At the PBEsol level, Ag3 Fe1 Ga2 S5 Se1 (space group #1) shows an enthalpy of formation of -0.38 eV per atom.

At the LDA level, Cr1 Pt5 (space group #65) (remark: doubtful: it includes the strain energy of another functional's geometry) shows an enthalpy of formation of -0.15 eV per atom.

At the HSE06 level, Mo2 O8 Ta1 W1 (space group #10) (strained +2.25% in shear between [100] and [001]) shows a theoretical bandgap energy of 0.00 eV.

At the HSE06+D3 level, He (space group #225) (remark: doubtful: two programs disagree under rVV10) shows a volume per atom of 12.8 A^3/atom.